Computed values

## polar orthorhombic (Pca21) ZrO2 with Y on 12.5% of the cation sites and compensating vacancies on 3.12% of the O sites, stress-free, one quasi-random Zr28Y4O62 cell, single domain, axis 1 the long one and 3 along the polarization as counted from fluorite
DFT-PBEsol results
remark: not checked against measurements; a more distorted form of the stress-free polar phase is lower
elastic stiffness constant C44: 67 GPa
elastic stiffness constant C55: 65 GPa
elastic stiffness constant C66: 95 GPa

## Sr-doped polar orthorhombic Hf0.75Zr0.25O2 (Pca2₁) with Sr on 3.12% of cation sites and charge-compensating vacancies on 1.56% of O sites, stress-free, one quasi-random Hf23Zr8SrO63 cell, single domain, axis 1 the long one and 3 along the polarization as counted from fluorite
DFT (LDA) results
remark: not checked against measurements
elastic stiffness constant C44: 90 GPa
elastic stiffness constant C55: 91 GPa
elastic stiffness constant C66: 126 GPa

## Si-substituted Pca2₁ HfO2, 6.25% of cation sites, (001) film at +1% biaxial strain, one quasi-random Hf30Si2O64 cell, single domain, axis 1 the long one and 3 along the polarization as counted from fluorite
DFT-PBEsol results
remark: not checked against measurements; the polar phase is strongly distorted
elastic stiffness constant C44: 78 GPa
elastic stiffness constant C55: 36 GPa
elastic stiffness constant C66: 79 GPa

## polar orthorhombic (Pca21) ZrO2 with Se on 6.25% of the anion sites, stress-free, Zr32O60Se4 cell, single domain, axis 1 the long one and 3 along the polarization as counted from fluorite
DFT-PBEsol results
remark: not checked against measurements
elastic stiffness constant C44: 48 GPa
elastic stiffness constant C55: 71 GPa
elastic stiffness constant C66: 96 GPa

## 6.25% Ge-substituted polar orthorhombic ZrO2 (Pca21) with layer-by-layer dopant filling of adjacent cation planes normal to b, stress-free, Zr30Ge2O64 cell, single domain, axis 1 the long one and 3 along the polarization as counted from fluorite
r2SCAN+rVV10 results
remark: not checked against measurements
elastic stiffness constant C44: 74 GPa
elastic stiffness constant C55: 58 GPa
elastic stiffness constant C66: 102 GPa

## Mg-doped polar orthorhombic ZrO2 (Pca2₁) with Mg on 3.12% of cation sites and charge-compensating vacancies on 1.56% of O sites, (111) film at +1% biaxial strain, one quasi-random Zr31MgO63 cell, single domain, axis 1 the long one and 3 along the polarization as counted from fluorite
DFT (LDA) results
remark: not checked against measurements
elastic stiffness constant C44: 76 GPa
elastic stiffness constant C55: 75 GPa
elastic stiffness constant C66: 111 GPa

## polar orthorhombic (Pca21) Hf0.5Zr0.5O2, (101) film at +1% biaxial strain, one quasi-random Hf16Zr16O64 cell, single domain, axis 1 the long one and 3 along the polarization as counted from fluorite
r2SCAN+rVV10 results
remark: not checked against measurements
elastic stiffness constant C44: 89 GPa
elastic stiffness constant C55: 88 GPa
elastic stiffness constant C66: 127 GPa

## polar orthorhombic (Pca21) HfO2, (011) film at -2% biaxial strain, single domain, axis 1 the long one and 3 along the polarization as counted from fluorite
DFT-PBEsol results
remark: not checked against measurements
elastic stiffness constant C44: 91 GPa
elastic stiffness constant C55: 102 GPa
elastic stiffness constant C66: 145 GPa

## polar orthorhombic (Pca21) Hf0.5Zr0.5O2 with Ca on 3.12% of the cation sites and compensating vacancies on 1.56% of the O sites, (001) film at -2% biaxial strain, one quasi-random Zr16Hf15CaO63 cell, single domain, axis 1 the long one and 3 along the polarization as counted from fluorite
DFT (LDA) results
remark: not checked against measurements
elastic stiffness constant C44: 88 GPa
elastic stiffness constant C55: 95 GPa
elastic stiffness constant C66: 136 GPa

## polar orthorhombic (Pca21) HfO2 with Co on 6.25% of the cation sites and compensating vacancies on 3.12% of the O sites, stress-free, one quasi-random Hf30Co2O62 cell, single domain, axis 1 the long one and 3 along the polarization as counted from fluorite
DFT-PBEsol results
remark: not checked against measurements
elastic stiffness constant C44: 78 GPa
elastic stiffness constant C55: 74 GPa
elastic stiffness constant C66: 110 GPa

## Ba/W co-substituted Pca2₁ ZrO2 (Ba on 6.25% of cation sites, W on 6.25% of cation sites), stress-free, one quasi-random Zr28Ba2W2O64 cell, single domain, axis 1 the long one and 3 along the polarization as counted from fluorite
DFT-HSE06 results
remark: not checked against measurements; the polar phase is strongly distorted
elastic stiffness constant C44: 52 GPa
elastic stiffness constant C55: 35 GPa
elastic stiffness constant C66: 70 GPa

## polar orthorhombic (Pca21) HfO2 with N on 6.25% of the anion sites and compensating vacancies on 3.12% of the O sites, stress-free, Hf32O58N4 cell, single domain, axis 1 the long one and 3 along the polarization as counted from fluorite
DFT-PBEsol results
remark: not checked against measurements
elastic stiffness constant C44: 77 GPa
elastic stiffness constant C55: 79 GPa
elastic stiffness constant C66: 107 GPa